BiO2 (C2/c) was studied in HSEsol, where its magnetic moment per atom equals 0.0 μB per atom.

Within r2SCAN+D4, Bi7Ge8SbTe20 (P3m1) is found to have a density of 6.93 g/cc and an E_compound − E_competing phases of 42 meV atom⁻¹.

an YGe64(210) slab (P-43m) was studied in r²SCAN, where its E_surf equals 1.0 J m-2.

a low-temperature orthorhombic CuLa2O4(131) slab was studied in r²SCAN, where its E_surf equals 1.0 J m-2.

VBa2O4 (P2_1/c) was studied in r2SCAN+U, where its calculated smallest valence-to-conduction band separation at the same k-point equals 1.06 eV.

Within r2SCAN+rVV10, YRbBr4 (C2/c) is found to have a density of 3.08 g/cc, an E_compound − E_competing phases of 60 meV atom⁻¹ and a cohesive energy of 3.91 eV/atom.

Within r2SCAN+rVV10, Bi2Pb3S6 (C2/m) is found to have a formation energy from the elements of -0.6 eV/atom.

Cu2SrGeSe4 (Ama2) was studied in an optimally tuned hybrid (PBE-based, with a spin-orbit correction), where its calculated Eg,dir − Eg,fund (OT hybrid functional) equals 0.13 eV.

Within r2SCAN+rVV10, a Sn2CdBeAs4(114) slab (I-42m) (remark: may be polar) is found to have an E_surf of 0.9 J m-2.

a Ga2Rh5As(041) slab (Pbam) was studied in r²SCAN, where its E_surf equals 1.7 J m-2.

Within r²SCAN, the (100) surface of Ti4InN (C2/m) is found to have an E_surf of 1.9 J m-2.

Within r²SCAN, Ga2SiTe (P-4m2) is found to have a magnetic moment per atom of 0.0 μB per atom.

Within r²SCAN, Nb8HfLu7C16 (P-1) is found to have a bulk modulus K of 228 GPa.

Within r²SCAN, the (0001) surface of BiAlTeO6 (P312) is found to have a valence band maximum below the vacuum level of 5.5 eV.

a Hg2AgBSe4(110) slab (I-4) was studied in the study of adsorption in HSE06 (starting from r2SCAN+rVV10's structures), where its CO adsorption energy (HSE06) equals -0.27 eV.

Within r²SCAN, an Au16WY15(111) slab (Fm-3m) is found to have an E_surf of 1.1 J m-2.